DFT results

Formula  System  Functional  Mean Pt-C bond length [Å]  Shortest intermolecular F-H contact [Å]  Shortest intermolecular F-F contact [Å]  Shortest intermolecular F-C contact [Å]  Shortest intermolecular Pt-C contact [Å]
solid Pt(cod)(C4F9)2 (C4F9 has SMILES F[C-](F)C(F)(F)C(F)(F)C(F)(F)F)  4 formula units per primitive cell of the P-1 molecular crystal  rev-vdW-DF2  2.222  2.29  2.75  3.15  3.92